Simulation summary

1. C_O-H complex near the a-SiO2/a-InGaZnO4 interface, 1.7 Å deep in a-InGaZnO4, measured from interface 1: HSE06 (remark: one site in one model; one charge is only metastable; the passivant doesn't stay bonded at the defect; includes a wider rearrangement of the stack; its depth differs with its charge; this method missed its lab check) (+1/0) charge transition level above the a-InGaZnO4 VBM 2.69 eV